formula  space group  case  theory  result
K2CuNbSe4  Fddd  Zr on Nb's site  the study of a defect (r2SCAN+rVV10, against HSE06's band edges, with one trapped carrier's self-interaction removed)  ΔEf of the defect at midgap under optimal growth conditions for its formation 0.74 eV
Pb2Se5  P1  interstitial Na  the study of a defect (r2SCAN+rVV10, against HSE06's band edges)  ΔEf of the defect at midgap under optimal growth conditions for its formation 0.42 eV; interstitial E_f at EF = Eg/2 (elemental chemical potential) -1.63 eV
Al2 O5 Sn1  Cmcm  cobalt replacing tin  the study of a defect (r2SCAN, against HSE06's band edges)  ΔEf of the defect at midgap under optimal growth conditions for its formation 0.89 eV
Cd2 Mg1 Se4 Zn1  I-4  potassium replacing zinc  the study of a defect (r2SCAN+rVV10, against HSE06's band edges, with one trapped carrier's self-interaction removed)  ΔEf of the defect at midgap under optimal growth conditions for its formation 1.98 eV; ΔHf of the defect at EF = E_VBM + Eg/2 on its energetically preferred site, in its most favorable growth limit 1.98 eV
Bi3 Sb1 Te6  P2_1/m  hydrogen interstitial  the study of a defect (r2SCAN+rVV10, against HSE06's band edges)  ΔEf of the defect at midgap under optimal growth conditions for its formation 1.19 eV
As4 Be1 Mg1 Sn2  I-4  germanium replacing arsenic  the study of a defect (r2SCAN+rVV10, against HSE06's band edges)  ΔEf of the defect at midgap under optimal growth conditions for its formation 1.12 eV; ΔHf of the defect at EF = E_VBM + Eg/2 on its energetically preferred site, in its most favorable growth limit 1.12 eV
wurtzite-stannite Cu2MgSiS4  -  iron interstitial  the study of a defect (r2SCAN, against HSE06's band edges)  ΔEf of the defect at midgap under optimal growth conditions for its formation 3.22 eV; interstitial E_f at EF = Eg/2 (elemental chemical potential) 2.81 eV
Ge1 Sc2 Se4  Fd-3m  tin replacing scandium  the study of a defect (r2SCAN+rVV10, against HSE06's band edges)  ΔEf of the defect at midgap under optimal growth conditions for its formation 0.03 eV
As4 Mg1 Si2 Zn1  I-4  lithium replacing zinc  the study of a defect (r2SCAN, against HSE06's band edges)  ΔEf of the defect at midgap under optimal growth conditions for its formation 0.08 eV; ΔHf of the defect at EF = E_VBM + Eg/2 on its energetically preferred site, in its most favorable growth limit 0.08 eV
Ga4 O8 Sn1  C2/m  copper interstitial  the study of a defect (r2SCAN, against HSE06's band edges)  ΔEf of the defect at midgap under optimal growth conditions for its formation 0.19 eV; Cu_i formation energy (EF at midgap, elemental Cu reference) 0.19 eV
M'-YTaO4  -  copper replacing yttrium  the study of a defect (r2SCAN, against HSE06's band edges)  ΔEf of the defect at midgap under optimal growth conditions for its formation 0.98 eV
CuGaOS  P21/c  interstitial H  the study of a defect (r2SCAN, against HSE06's band edges)  ΔEf of the defect at midgap under optimal growth conditions for its formation 1.47 eV
Hg1 Mg2 Te3  Cc  hydrogen interstitial  the study of a defect (r2SCAN+rVV10, against HSE06's band edges)  ΔEf of the defect at midgap under optimal growth conditions for its formation 1.64 eV
In2Te5(I)  -  selenium interstitial  the study of a defect (r2SCAN+rVV10, against HSE06's band edges)  ΔEf of the defect at midgap under optimal growth conditions for its formation 1.05 eV; interstitial E_f at EF = Eg/2 (elemental chemical potential) 0.64 eV
O10 Sn3 Ti2  Cmm2  copper replacing titanium  the study of a defect (r2SCAN, against HSE06's band edges)  ΔEf of the defect at midgap under optimal growth conditions for its formation 1.53 eV
Y3BiS6  P21/m  interstitial Ag  the study of a defect (r2SCAN, against HSE06's band edges)  ΔEf of the defect at midgap under optimal growth conditions for its formation 0.38 eV; Ag_i formation energy (EF at midgap, elemental Ag reference) 0.38 eV
Ga2 Te3  Cc  phosphorus replacing tellurium  the study of a defect (r2SCAN+rVV10, against HSE06's band edges)  ΔEf of the defect at midgap under optimal growth conditions for its formation 0.42 eV; ΔHf of the defect at EF = E_VBM + Eg/2 on its energetically preferred site, in its most favorable growth limit 0.42 eV
Ca1 O1  -  sodium interstitial  the study of a defect (r2SCAN, against HSE06's band edges)  ΔEf of the defect at midgap under optimal growth conditions for its formation 3.01 eV; interstitial E_f at EF = Eg/2 (elemental chemical potential) 3.01 eV
ordered CdTe0.2Se0.8  P3m1  silver interstitial  the study of a defect (r2SCAN+rVV10, against HSE06's band edges)  ΔEf of the defect at midgap under optimal growth conditions for its formation 0.80 eV; interstitial E_f at EF = Eg/2 (elemental chemical potential) 0.80 eV
N1 Nd3 Se3  Pnma  arsenic replacing selenium  the study of a defect (r2SCAN+rVV10, against HSE06's band edges)  ΔEf of the defect at midgap under optimal growth conditions for its formation 1.22 eV
Bi2 O1 Sr4  I4mm  lithium interstitial  the study of a defect (r2SCAN+rVV10, against HSE06's band edges)  ΔEf of the defect at midgap under optimal growth conditions for its formation -0.11 eV; interstitial E_f at EF = Eg/2 (elemental chemical potential) -0.11 eV
Al1 S1  R3m  manganese interstitial  the study of a defect (r2SCAN+rVV10, against HSE06's band edges)  ΔEf of the defect at midgap under optimal growth conditions for its formation 1.71 eV; interstitial E_f at EF = Eg/2 (elemental chemical potential) 0.78 eV
ordered Mg0.5Zn0.5O  P3m1  copper replacing magnesium  the study of a defect (r2SCAN, against HSE06's band edges)  ΔEf of the defect at midgap under optimal growth conditions for its formation 0.72 eV
Ba1 O21 V8  P-1  palladium replacing vanadium  the study of a defect (r2SCAN, against HSE06's band edges)  ΔEf of the defect at midgap under optimal growth conditions for its formation 2.62 eV